{"formula": "Cu", "sg": "Fm-3m, no. 225", "case": "interstitial-substitutional O-S pair (S on the Cu site), 108-site cell, 3.19 Å separation, no common host neighbours, O with 6 Cu neighbours", "xc": "PBEsol on rescaled r2SCAN geometries", "remark": "not checked against measurements", "binding energy (positive if they attract) [eV]": 0.192}
{"formula": "Al", "sg": "Fm-3m, no. 225", "case": "W_Al-N_i pair, supercell, N_sites = 108", "xc": "RPBE on rescaled r2SCAN geometries", "remark": "not checked against measurements; takes r2SCAN's k-mesh correction, which is too large for this functional; the interaction reaches far, so further shells and periodic images may matter; may not be converged with the k-mesh", "binding energy (of the most stable configuration found, positive if they attract) [eV]": 0.152}